First-principles data

1. a-Ga2O3, H atom (neighbours Ga at 1.64 Å (which has 4 O), Ga at 1.81 Å (4 O); nearest O at 2.35 and 2.36 Å) at an O vacancy with one H 2.6 Å away (charge -1; as H on metal; the missing O was bonded to 4 Ga; the metals nearest to the vacant site are Ga at 1.5 Å, Ga at 1.8 Å, Ga at 2.3 Å, Ga at 2.3 Å and Ga at 3.3 Å): LAK on r2SCAN geometries (remark: such values missed their lab check, which had only other elements; a learned potential made the glass; metals trap two of the electrons) ²H C_Q 0.057 MHz, η_Q 0.80
2. reaction MoCp(CO)2(NO)* → Mo(CO)2(NO)* + (Cp)* on Mo(110) precovered with 9.1 NH per nm², supercell area of 1.75 nm²: harmonic transition-state theory on RPBE//rev-vdW-DF2 (remark: the layer has a lower arrangement that the search missed; the layer rearranges into a higher form than its reference, and a lower one may exist; a lower path may have been missed; DFT didn't follow the whole path; may be too fast, as any rise to the separated fragments isn't counted) log10 of the forward rate constant in s⁻¹ at 200 °C -28.5, log10 of the forward rate constant in s⁻¹ at 300 °C -20.8, log10 of the forward rate constant in s⁻¹ at 400 °C -15.4, log10(s_r) at 300 °C, with s_r the reactive sticking coefficient without blocking by the layer -23.0
3. bare Pt(111) surface, F atom (in F5W; bonded to W; F-W 1.86 Å; one of 4 alike) of the adsorbed product of the step WF6 → WF5* + F*, surface coverage 0.94 nm⁻²: RPBE ΔSCF on r2SCAN+rVV10 geometries (remark: its lab check passed, but had no case like this; the program warned about the relaxation's electronic state; the product may have lower forms) F 1s BE (vs. E_F, one-point calibration to experiment) 684.01 eV
4. amorphous 1:3:6 indium-gallium-zinc oxide, O atom (bonded to 1 Ga and 2 Zn; 2.95 Å from the defect) at an O vacancy (charge +2; the missing O was bonded to 1 Ga and 2 Zn; nearest metals Zn at 1.8 Å, Ga at 2.4 Å, Zn at 2.5 Å, Zn at 2.7 Å and Ga at 2.8 Å): HSE06 on r2SCAN geometries (remark: such values missed their lab check; a learned potential made the glass; includes a lasting rearrangement of the glass) ¹⁷O quadrupolar coupling constant C_Q -5.67 MHz
5. amorphous 1:4:1 indium-gallium-zinc oxide, O atom (neighbours Ga at 1.84 Å (which has 4 O), Ga at 1.95 Å (5 O), Ga at 2.06 Å (5 O); 3.13 Å from the defect) at an O vacancy (charge 0; the missing O was bonded to 1 In, 1 Ga and 1 Zn; nearest metals Ga at 1.5 Å, In at 1.6 Å, Zn at 2.2 Å, Ga at 3.3 Å and Ga at 3.6 Å): LAK on r2SCAN geometries (remark: such values missed their lab check; a learned potential made the glass) ¹⁷O quadrupolar coupling constant C_Q 4.27 MHz, η_Q 0.26
6. V_O–S complex near the a-Al2O3/a-InGaZnO4 interface, a-Al2O3 side of interface 2, d = 0.4 Å: HSE06 (remark: one site in one model; the defect moves or rebonds away from this site; its depth differs with its charge) integrated spin density in charge state +6 0.00 μ_B, shortest bond distance from the S atom, to a neighbouring O, charge state +6 1.479 Å, IAO partial charge on S (charge state +6) 1.86 e
7. orthorhombic perovskite PbZrO3 [#55], Ta_Zr center, chemical potentials referenced to the elemental phases: r2SCAN with HSE06 band edges (remark: not checked against measurements) formation energy ΔE_f with the Fermi level at the center of the bandgap 0.73 eV, defect charge state q (E_F at midgap) 1 e
8. Rh(CH2CHCH2)3* + H* → Rh(CH2CHCH2)2* + CH3CHCH2* step on the (111) surface of Rh: RPBE//rev-vdW-DF2 (remark: the barrier may be far too high, as the path may not begin at the reactant's lowest pose; only an estimate, as no saddle converged) E_TS − E_IS, with the reactants adsorbed separately as the initial state 0.06 eV
9. clean Y2O3(111) (bixbyite, space group Ia-3), O atom (bonded to Mo, and to Y of the surface) of intact adsorbed MoO2Cl2, surface coverage 0.52 nm⁻²: r2SCAN on r2SCAN+rVV10 geometries (remark: partly dissociated, with a bond stretched by over 18%; at best metastable, as a reacted form is lower) initial-state Bader charge of O (no core hole) -0.95 e
10. RhSi [#62], Br bound to the Si vacancy: r2SCAN (remark: not checked against measurements; the lowest interstitial has a host atom off its site, which may take a high barrier to reach; the small cell strains the interstitial, raising its energy) common logarithm of the vacancy content per matrix atom that puts half of the Br in Br–vacancy complexes at 100 °C -70.9, common logarithm of the vacancy content per matrix atom that puts half of the Br in Br–vacancy complexes at 400 °C -39.2, common logarithm of the vacancy content per matrix atom that puts half of the Br in Br–vacancy complexes at 800 °C -24.5
11. exchange reaction TaH(CH3)3Cl(g) + SiH4(g) → TaH2(CH3)3(g) + SiH3Cl(g): ωB97X-D3(BJ) entropy of reaction at 298 K and 1 bar 30.8 J/(mol K), ZPE contribution to the enthalpy of reaction -5.1 kJ mol⁻¹
12. Ta2N [#164], random distribution of Cu on the Ta sublattice, Ta-site fraction 18%, overall site fraction 12.1/100, no phonons, direction-averaged: LDA + Kubo-Greenwood on PBEsol geometries ρ_0 194 micro-ohm cm, residual resistivity per unit defect concentration 16 μΩ cm per % of sites